Calculated properties

Task: estimate the r2SCAN result for Cd1 O6 S1 Yb2 (space group P-1).
Answer: magnitude of the Yb spin magnetic moment with spin-orbit coupling 0.38 μB and total spin magnetic moment with spin-orbit coupling 0.78 μB per formula unit

Q: What does r2SCAN give for Au1 In1 Mn1 Pd1 (space group F-43m)?
A: The magnitude of the Mn spin magnetic moment with spin-orbit coupling is 4.26 μB and the total spin magnetic moment with spin-orbit coupling is 4.42 μB per formula unit.